First-principles data

Y2OBr2 (C2/m)
functional: vdW-DF-cx
remark: doubtful: it includes the strain energy of another functional's geometry
formation enthalpy: -2.66 eV/atom

Ni7Li3Cu2 (Pmm2)
functional: HSE06
remark: doubtful: it includes the strain energy of another functional's geometry
formation enthalpy: -0.02 eV/atom

BaSrZn4AlSn3 (I2_12_12_1)
functional: HSE06
formation enthalpy: -0.39 eV/atom

intermetallic Pd2CuIn4 (R-3m)
functional: PBEsol
formation enthalpy: -0.25 eV/atom

LaLuO2Bi2S4 (Imma)
functional: mBEEF
remark: doubtful: it includes the strain energy of another functional's geometry
formation enthalpy: -1.83 eV/atom

Cs2Ti2TeSe3 (P1)
functional: HSE06
formation enthalpy: -1.36 eV/atom

intermetallic AgCu9 (P4/mmm)
functional: vdW-DF2
remark: doubtful: it includes the strain energy of another functional's geometry
formation enthalpy: 0.13 eV/atom

TiGeSe4 (I4_1/a)
functional: HSE06
remark: doubtful: it includes the strain energy of another functional's geometry
formation enthalpy: -0.50 eV/atom

intermetallic FePdNi3 (P-1)
functional: HSE06
remark: doubtful: it includes the strain energy of another functional's geometry
formation enthalpy: -0.18 eV/atom

La2PtAs2 (lanthanum platinum arsenide) (P6_3/mmc)
functional: GAM
remark: doubtful: it includes the strain energy of another functional's geometry
formation enthalpy: -0.97 eV/atom

intermetallic ScHfZrTi5 (Amm2)
functional: PBEsol
formation enthalpy: 0.04 eV/atom

Cd3Zn2SeTe4 (Imm2)
functional: r²SCAN
formation enthalpy: -0.59 eV/atom

In2Ga3As2Sb3 (Imm2)
functional: PBEsol
formation enthalpy: -0.13 eV/atom

TiCl2I (Cmcm)
functional: rev-vdW-DF2
formation enthalpy: -1.57 eV/atom

intermetallic Fe3PdPt3Ni2 (Cm)
functional: PBEsol
formation enthalpy: -0.13 eV/atom

intermetallic Ta2V3Sn (P6_3/mmc)
functional: HSE06
formation enthalpy: -0.14 eV/atom

intermetallic ScZr2Co (Pnma)
functional: PBEsol
formation enthalpy: -0.21 eV/atom

ordered Sn0.25Si0.25Ge0.5 (Pmc2_1)
functional: PET-MAD-S 1.6 (machine-learned potential)
formation enthalpy: 0.06 eV/atom

SrNiAgGe (strontium nickel silver germanide) (P4/nmm)
functional: PET-OMat-S (machine-learned potential)
formation enthalpy: -0.35 eV/atom

TiW2Mn (P4/nmm)
functional: PBEsol
formation enthalpy: -0.13 eV/atom

Cd2Hg2STe3 (Cm)
functional: HSE06
formation enthalpy: -0.42 eV/atom

Cs2CaCd2S4 (cesium calcium cadmium sulfide) (C2/m)
functional: PBEsol
formation enthalpy: -1.22 eV/atom

BaMgCuAs2 (barium magnesium copper arsenide) (I-4m2)
functional: HSE06
remark: doubtful: it includes the strain energy of another functional's geometry
formation enthalpy: -0.78 eV/atom

CsSrBiBr6 (cesium strontium bismuth bromide) (P312)
functional: HSE06
remark: doubtful: it includes the strain energy of another functional's geometry
formation enthalpy: -1.64 eV/atom

intermetallic Nb4W5 (I4/mmm)
functional: PET-OMat-S (machine-learned potential)
formation enthalpy: -0.03 eV/atom

CaNi3Sb2 (calcium nickel antimonide) (C2/m)
functional: r²SCAN
formation enthalpy: -0.39 eV/atom

Cd2HgMg2S4Se (Imm2)
functional: r2SCAN-L
remark: doubtful: it includes the strain energy of another functional's geometry
formation enthalpy: -0.88 eV/atom

intermetallic Y5PdIn4 (P4/mmm)
functional: r²SCAN
formation enthalpy: -0.68 eV/atom

Al2SnIBr5 (P1)
functional: rev-vdW-DF2
formation enthalpy: -1.08 eV/atom

ordered Mg0.5Cd0.5Se (I-42d)
functional: r²SCAN
formation enthalpy: -1.11 eV/atom

BaAu2VSe4 (barium gold vanadium selenide) (I222)
functional: BEEF-vdW
remark: doubtful: it includes the strain energy of another functional's geometry
formation enthalpy: -0.76 eV/atom

Sn3PtS8 (tin platinum sulfide) (R-3m)
functional: r2SCAN+D3(BJ)
formation enthalpy: -0.57 eV/atom